Simulation summary

With HSE06, we obtain for the Ta5Mo4(101) surface (space group I4/mmm) (slab thickness = 12.1 Å) an E_vac − E_F of 3.8 eV. With PBEsol, we obtain for the Nb5Mo4Cu(101) surface (space group P4/mmm) (slab thickness = 9.4 Å) an E_vac − E_F of 3.7 eV. Calculations on the Ta8Ir(110) surface (space group I4/mmm) (slab thickness = 13.7 Å) with PBEsol yield an E_vac − E_F of 4.9 eV. With r²SCAN, we obtain for a (111)-oriented slab of Cr2Pt6B (thickness: approx. 14 Å, indexing: ordered cell, substitution: W for outermost Cr) an E_vac − E_F of 5.5 eV. With r²SCAN, we obtain for a (110)-oriented slab of ZrCu2In (~9 Å thick, outermost Cu replaced by Co) (remark: doubtful) an E_vac − E_F of 4.2 eV. With r2SCAN+D3(BJ)-ATM, we obtain for the (10-10) surface of ScZrIn (space group P63/mmc) (13.0 Å film) an E_vac − E_F of 3.6 eV. Calculations on the (110) surface of K3Sb2 (space group C2/c) (19.3 Å film) with vdW-DF3-opt2 yield an E_vac − E_F of 2.2 eV. Calculations on the (001) surface of SrRhAs (space group P213) (6.5 Å film) with mBEEF yield an E_vac − E_F of 3.4 eV.